Nb₄N₃ (space group #139), Bᵢ diffusion, pathway passes through substitutional B on the N site, with the N atom kicked out by r²SCAN (remark: not checked against measurements; a lower path may have been missed) → migration energy for three-dimensional diffusion excluding zero-point energy 4.65 eV, ZPE-corrected migration barrier for 3D diffusion 4.62 eV